Calculated properties

- Ba2SnGeTe5 (space group Cmc21): r2SCAN+rVV10 partial DOS of Ba 5d states at E_F per eV and Ba atom 0.047, partial DOS of Sn 5s states at E_F per eV and Sn atom 0.28, partial DOS of Sn 5p states at E_F per eV and Sn atom 0.063, partial DOS of Ge 4s states at E_F per eV and Ge atom 0.049, partial DOS of Ge 4p states at E_F per eV and Ge atom 0.080, partial DOS of Te 5s states at E_F per eV and Te atom 0.005
- Y2Pd4InSn (space group P-3m1): r²SCAN partial DOS of Y 4d states at E_F per eV and Y atom 0.67, partial DOS of Pd 4d states at E_F per eV and Pd atom 0.19, partial DOS of In 5s states at E_F per eV and In atom 0.043, partial DOS of In 5p states at E_F per eV and In atom 0.94, partial DOS of Sn 5s states at E_F per eV and Sn atom 0.033, partial DOS of Sn 5p states at E_F per eV and Sn atom 0.70
- Nb2MnRu3 (space group P63/mmc): r²SCAN partial DOS of Nb 4d states at E_F per eV and Nb atom 1.03, partial DOS of Mn 3d states at E_F per eV and Mn atom 0.64, partial DOS of Ru 4d states at E_F per eV and Ru atom 1.01
- RbV5Te8 (space group C2/m): r2SCAN+rVV10 partial DOS of V 3d states at E_F per eV and V atom 0.75, partial DOS of Te 5s states at E_F per eV and Te atom 0.005, partial DOS of Te 5p states at E_F per eV and Te atom 0.15
- MgAg2In (space group P63/mmc): r²SCAN partial DOS of Ag 4d states at E_F per eV and Ag atom 0.034, partial DOS of In 5s states at E_F per eV and In atom 0.043, partial DOS of In 5p states at E_F per eV and In atom 0.46
- Sc6SnBi2Te3 (space group C2/m): r2SCAN+rVV10 partial DOS of Sc 3d states at E_F per eV and Sc atom 0.65, partial DOS of Sn 5s states at E_F per eV and Sn atom 0.003, partial DOS of Sn 5p states at E_F per eV and Sn atom 0.083, partial DOS of Bi 6s states at E_F per eV and Bi atom 0.003, partial DOS of Bi 6p states at E_F per eV and Bi atom 0.076, partial DOS of Te 5s states at E_F per eV and Te atom 0.003
- ZrSi2 (zirconium disilicide) (space group P6222): r²SCAN partial DOS of Zr 4d states at E_F per eV and Zr atom 0.69, partial DOS of Si 3p states at E_F per eV and Si atom 0.20
- Ti4ON (space group I41md): r²SCAN partial DOS of Ti 3d states at E_F per eV and Ti atom 0.59, partial DOS of O 2p states at E_F per eV and O atom 0.058, partial DOS of N 2p states at E_F per eV and N atom 0.064
- CrNi6Ga (space group P4/mmm): r²SCAN partial DOS of Cr 3d states at E_F per eV and Cr atom 1.13, partial DOS of Ni 3d states at E_F per eV and Ni atom 0.94, partial DOS of Ga 4s states at E_F per eV and Ga atom 0.025, partial DOS of Ga 4p states at E_F per eV and Ga atom 0.17
- NiPt6Cu2 (space group Fmmm): r²SCAN partial DOS of Ni 3d states at E_F per eV and Ni atom 0.84, partial DOS of Pt 5d states at E_F per eV and Pt atom 0.87, partial DOS of Cu 3d states at E_F per eV and Cu atom 0.45
- LaPd2GeSi (space group I4mm): r²SCAN partial DOS of La 5d states at E_F per eV and La atom 0.70, partial DOS of La 4f states at E_F per eV and La atom 0.075, partial DOS of Pd 4d states at E_F per eV and Pd atom 0.35, partial DOS of Ge 4s states at E_F per eV and Ge atom 0.049, partial DOS of Ge 4p states at E_F per eV and Ge atom 0.41, partial DOS of Si 3p states at E_F per eV and Si atom 0.36
- Ca2YPt3 (space group Cmmm): r²SCAN partial DOS of Ca 3d states at E_F per eV and Ca atom 0.29, partial DOS of Y 4d states at E_F per eV and Y atom 0.60, partial DOS of Pt 5d states at E_F per eV and Pt atom 0.12
- Sc3IrO (space group R-3c): r²SCAN partial DOS of Sc 3d states at E_F per eV and Sc atom 1.07, partial DOS of Ir 5d states at E_F per eV and Ir atom 0.39, partial DOS of O 2p states at E_F per eV and O atom 0.026
- Fe3NiPt4 (space group Pmma): r²SCAN partial DOS of Fe 3d states at E_F per eV and Fe atom 0.50, partial DOS of Ni 3d states at E_F per eV and Ni atom 0.55, partial DOS of Pt 5d states at E_F per eV and Pt atom 0.22
- Mn3Se2S2 (space group P-1): r²SCAN partial DOS of Mn 3d states at E_F per eV and Mn atom 0.12, partial DOS of Se 4p states at E_F per eV and Se atom 0.19, partial DOS of S 3p states at E_F per eV and S atom 0.098
- YZrSn (space group P4/nmm): r²SCAN partial DOS of Y 4d states at E_F per eV and Y atom 0.61, partial DOS of Zr 4d states at E_F per eV and Zr atom 0.95, partial DOS of Sn 5s states at E_F per eV and Sn atom 0.006, partial DOS of Sn 5p states at E_F per eV and Sn atom 0.17
- PdPtB (space group Fdd2): r²SCAN partial DOS of Pd 4d states at E_F per eV and Pd atom 0.23, partial DOS of Pt 5d states at E_F per eV and Pt atom 0.22, partial DOS of B 2p states at E_F per eV and B atom 0.21
- MgZn2-type TmRe2: r²SCAN partial DOS of Tm 5d states at E_F per eV and Tm atom 0.37, partial DOS of Re 5d states at E_F per eV and Re atom 0.74
- hexagonal Pd2Ge: r²SCAN partial DOS of Pd 4d states at E_F per eV and Pd atom 0.13, partial DOS of Ge 4s states at E_F per eV and Ge atom 0.053, partial DOS of Ge 4p states at E_F per eV and Ge atom 0.26
- Pa2Br8F (space group Immm): r2SCAN+rVV10 partial DOS of Pa 6d states at E_F per eV and Pa atom 0.005, partial DOS of Pa 5f states at E_F per eV and Pa atom 5.53, partial DOS of Br 4p states at E_F per eV and Br atom 0.007, partial DOS of F 2p states at E_F per eV and F atom 0.00
- Pd4CuIn3 (space group P4/mmm): r²SCAN partial DOS of Pd 4d states at E_F per eV and Pd atom 0.21, partial DOS of Cu 3d states at E_F per eV and Cu atom 0.12, partial DOS of In 5s states at E_F per eV and In atom 0.067, partial DOS of In 5p states at E_F per eV and In atom 0.29
- Cs4NaAu3 (space group Pmm2): r²SCAN partial DOS of Au 5d states at E_F per eV and Au atom 0.006
- CaRh2Zn2B (space group P4/mmm): r²SCAN partial DOS of Ca 3d states at E_F per eV and Ca atom 0.48, partial DOS of Rh 4d states at E_F per eV and Rh atom 0.26, partial DOS of Zn 3d states at E_F per eV and Zn atom 0.008, partial DOS of B 2p states at E_F per eV and B atom 0.28
- CaAu4Al8Si (space group P4mm): r²SCAN partial DOS of Ca 3d states at E_F per eV and Ca atom 0.28, partial DOS of Au 5d states at E_F per eV and Au atom 0.052, partial DOS of Al 3p states at E_F per eV and Al atom 0.27, partial DOS of Si 3p states at E_F per eV and Si atom 0.26
- PuMn2 (space group R-3m): r²SCAN partial DOS of Pu 6d states at E_F per eV and Pu atom 0.41, partial DOS of Pu 5f states at E_F per eV and Pu atom 0.40, partial DOS of Mn 3d states at E_F per eV and Mn atom 0.33
- Cu3Au2Ga (space group Cmmm): r²SCAN partial DOS of Cu 3d states at E_F per eV and Cu atom 0.11, partial DOS of Au 5d states at E_F per eV and Au atom 0.087, partial DOS of Ga 4s states at E_F per eV and Ga atom 0.12, partial DOS of Ga 4p states at E_F per eV and Ga atom 0.43
- TiVMn2 (space group P4/mmm): r²SCAN partial DOS of Ti 3d states at E_F per eV and Ti atom 0.85, partial DOS of V 3d states at E_F per eV and V atom 0.46, partial DOS of Mn 3d states at E_F per eV and Mn atom 0.73
- HoNi4Cd (space group F-43m): r²SCAN partial DOS of Ho 5d states at E_F per eV and Ho atom 0.17, partial DOS of Ni 3d states at E_F per eV and Ni atom 0.63, partial DOS of Cd 4d states at E_F per eV and Cd atom 0.004
- CaLaMg14 (space group P-6m2): r²SCAN partial DOS of Ca 3d states at E_F per eV and Ca atom 0.54, partial DOS of La 5d states at E_F per eV and La atom 1.18, partial DOS of La 4f states at E_F per eV and La atom 0.080
- MnRh3Ga4 (space group P4/mmm): r²SCAN partial DOS of Mn 3d states at E_F per eV and Mn atom 0.43, partial DOS of Rh 4d states at E_F per eV and Rh atom 0.28, partial DOS of Ga 4s states at E_F per eV and Ga atom 0.046, partial DOS of Ga 4p states at E_F per eV and Ga atom 0.13
- Sc5CCl8 (space group C2/m): r²SCAN partial DOS of Sc 3d states at E_F per eV and Sc atom 0.78, partial DOS of C 2p states at E_F per eV and C atom 0.026, partial DOS of Cl 3p states at E_F per eV and Cl atom 0.026
- Cr2NiIr2 (space group C2/m): r²SCAN partial DOS of Cr 3d states at E_F per eV and Cr atom 0.76, partial DOS of Ni 3d states at E_F per eV and Ni atom 0.65, partial DOS of Ir 5d states at E_F per eV and Ir atom 0.60